- InGaAlP3 [Cm], on the lattice of InGaAlAs3: EV93 calculated electronic band gap 1.45 eV
- InAl2GaAs2Sb2 [Pm], +1.5% biaxial strain in the (010) plane, other dimensions held: HISS+SOC calculated electronic band gap 0.80 eV
- ordered Sc0.25Ga0.25Al0.5N [P-42m, tetragonal]: DD-r2SCANH calculated electronic band gap 4.77 eV
- Ge3C [R3m, rhombohedral], -2.25% [11-20] uniaxial strain: HISS calculated electronic band gap 0.00 eV
- calcium lanthanum magnesium arsenide CaLaMg4As4 [C2/m, monoclinic]: LAK calculated electronic band gap 0.00 eV
- cubic rubidium borohydride [F-43m, cubic]: HSE06 calculated electronic band gap 7.37 eV
- La2SeSO6Cl2 [Pm]: LDA calculated electronic band gap 3.95 eV
- ordered Mg0.4Zn0.6S0.4Te0.6 [R3m, rhombohedral]: r2SCAN+rVV10 calculated electronic band gap 1.12 eV